DFT results

formula; case; theory; remark; result
In-Ga-O in the amorphous phase (In:Ga at. ratio 1:1); "O atom (neighbours In at 2.09 Å (which has 6 O), In at 2.18 Å (5 O), In at 2.23 Å (6 O); 3.17 Å from the defect) at an O vacancy holding one H (charge -1; as H on metal; the missing O was bonded to 2 In and 1 Ga; nearest metals Ga at 1.9 Å, In at 2.3 Å, In at 2.5 Å, In at 3.6 Å and Ga at 3.7 Å)"; LAK on r²SCAN geometries; "such values missed their lab check; a learned potential made the glass; it may ionize in a larger cell; metals trap two of the electrons, and in HSE06 such forms are almost never as stable as charge +1"; "¹⁷O quadrupole coupling constant (C_Q) 3.89 MHz; electric field gradient asymmetry parameter 0.75"
In-Ga-O in the amorphous phase (In:Ga at. ratio 2:1); "O atom (bonded to 2 In and 1 Ga; 3.17 Å from the defect) at an O vacancy with one H 2.6 Å away (charge -1; as H on metal; the missing O was bonded to 2 In and 1 Ga; the metals nearest to the vacant site are In at 1.4 Å, In at 1.9 Å, Ga at 2.2 Å, In at 3.4 Å and In at 3.4 Å)"; r2SCAN; "such values missed their lab check; a learned potential made the glass; metals trap two of the electrons, and in HSE06 such forms are almost never as stable as charge +1"; "¹⁷O quadrupole coupling constant (C_Q) 4.54 MHz; electric field gradient asymmetry parameter 0.48"
amorphous In-Ga-Zn oxide (In:Ga:Zn = 5:1:3); "O atom (bonded to 3 In and 1 Zn; 3.43 Å from the defect) at an O vacancy with one H 2.5 Å away (charge -1; as H on metal; the missing O was bonded to 3 In and 1 Zn; the metals nearest to the vacant site are In at 1.6 Å, In at 1.8 Å, Zn at 2.7 Å, In at 2.7 Å and In at 3.3 Å)"; r2SCAN; "such values missed their lab check; a learned potential made the glass; metals trap two of the electrons, and in HSE06 such forms are almost never as stable as charge +1"; "¹⁷O quadrupole coupling constant (C_Q) 2.31 MHz; electric field gradient asymmetry parameter 0.74"
In-Zn-O in the amorphous phase (In:Zn at. ratio 5:1); "O atom (bonded to 4 In; 2.82 Å from the defect) at interstitial H (charge -1; as a hydroxyl; nearest metals Zn at 2.6 Å, In at 2.6 Å, In at 2.7 Å, In at 2.8 Å and In at 2.8 Å)"; LAK on r²SCAN geometries; "such values missed their lab check; a learned potential made the glass; it may ionize in a larger cell; metals trap two of the electrons, and in HSE06 such forms are almost never as stable as charge +1; includes a lasting rearrangement of the glass"; ¹⁷O quadrupole coupling constant (C_Q) 3.46 MHz
In-Ga-O in the amorphous phase (In:Ga at. ratio 1:5); "O atom (bonded to 1 In and 2 Ga; 1.74 Å from the defect) at interstitial H (charge -1; as a hydroxyl; nearest metals In at 2.5 Å, Ga at 2.6 Å, Ga at 2.6 Å, In at 3.0 Å and Ga at 3.2 Å)"; r2SCAN; "such values missed their lab check; a learned potential made the glass; metals trap two of the electrons, and in HSE06 such forms are almost never as stable as charge +1"; "¹⁷O quadrupole coupling constant (C_Q) 3.85 MHz; electric field gradient asymmetry parameter 0.34"
Ga-Zn-O in the amorphous phase (Ga:Zn at. ratio 1:5); "O atom (bonded to 4 Zn; 3.26 Å from the defect) at an O vacancy holding two H (charge +2; as one H on metal and a hydroxyl; the missing O was bonded to 4 Zn; nearest metals Zn at 1.9 Å, Zn at 2.0 Å, Zn at 2.4 Å, Zn at 2.7 Å and Zn at 3.5 Å)"; LAK on r²SCAN geometries; "such values missed their lab check; a learned potential made the glass"; ¹⁷O quadrupole coupling constant (C_Q) -1.95 MHz
In-Ga-Zn oxide (amorphous, 2:1:3 metal atomic ratio); O atom (bonded to 1 In and 3 Zn at 1.94 to 2.27 Å), pristine, quenched model 3; r2SCAN; "such values missed their lab check; a learned potential made the glass"; "¹⁷O quadrupole coupling constant (C_Q) 1.02 MHz; electric field gradient asymmetry parameter 0.79"
In-Ga-Zn oxide (amorphous, 3:1:1 metal atomic ratio); "O atom (bonded to 3 In; 2.37 Å from the defect) at an O vacancy (charge +2; the missing O was bonded to 1 In, 1 Ga and 1 Zn; nearest metals In at 2.1 Å, Ga at 2.1 Å, Zn at 2.4 Å, In at 3.2 Å and Ga at 3.3 Å)"; r2SCAN; "such values missed their lab check; a learned potential made the glass"; "¹⁷O quadrupole coupling constant (C_Q) 4.95 MHz; electric field gradient asymmetry parameter 0.20"
In-Zn-O in the amorphous phase (In:Zn at. ratio 1:3); "O atom (bonded to 4 Zn; 3.47 Å from the defect) at interstitial H (charge -1; as H on metal; nearest metals Zn at 1.6 Å, Zn at 1.7 Å, Zn at 2.8 Å, Zn at 3.1 Å and Zn at 3.2 Å)"; LAK on r²SCAN geometries; "such values missed their lab check; a learned potential made the glass; usually not the lowest form at this charge; includes a lasting rearrangement of the glass"; ¹⁷O quadrupole coupling constant (C_Q) -2.14 MHz
In-Ga-Zn oxide (amorphous, 2:1:2 metal atomic ratio); O atom (bonded to 3 In and 1 Ga at 1.87 to 2.35 Å), pristine, quenched model 6; r2SCAN; "such values missed their lab check; a learned potential made the glass"; "¹⁷O quadrupole coupling constant (C_Q) -4.46 MHz; electric field gradient asymmetry parameter 0.67"
amorphous In-Ga-Zn oxide (In:Ga:Zn = 1:4:1); O atom (bonded to 2 Ga and 1 Zn at 1.81 to 2.01 Å), defect-free, quenched sample 3; HSE06 on r²SCAN geometries; "such values missed their lab check; a learned potential made the glass"; ¹⁷O quadrupole coupling constant (C_Q) 5.34 MHz
In-Ga-O in the amorphous phase (In:Ga at. ratio 1:2); "O atom (bonded to 2 In and 2 Ga; 2.97 Å from the defect) at an O vacancy holding one H (charge -1; as H on metal; the missing O was bonded to 3 Ga; nearest metals Ga at 1.9 Å, Ga at 2.1 Å, Ga at 2.4 Å, Ga at 2.7 Å and Ga at 3.4 Å)"; LAK on r²SCAN geometries; "such values missed their lab check; a learned potential made the glass; it may ionize in a larger cell; metals trap two of the electrons, and in HSE06 such forms are almost never as stable as charge +1"; ¹⁷O quadrupole coupling constant (C_Q) 3.02 MHz